{"compound": "gaseous ScEt2(OH)", "system": "name: diethyl(hydroxo)scandium", "method": "ωB97M-V without VV10//ωB97X-D3(BJ)", "remark": "not checked against measurements", "isotropic static electronic polarizability [Å3]": 13.7}